DFT results

Formula  Space group  System  Method  Result
1T-HfS2  P-3m1  2D sheet, 1 layer  PBE  electron affinity 5.1 eV
VOCl  -  2D sheet  revPBE  density of states within about 0.4 eV of the Fermi level 0.728 states/eV per atom; spin polarisation near the Fermi level 99.63 %; largest spin moment on one atom 1.497 μB